r²SCAN gives tetragonal Ti$_{4}$Fe$_{16}$AlSi$_{11}$(100) surface in I4/mmm (NSP calculation) a surface energy per unit area of 2.6 J m⁻².
r²SCAN predicts that a (0 0 1)-oriented Ti22KN22 surface in No. 123 has a surface energy per unit area of 0.2 J m⁻².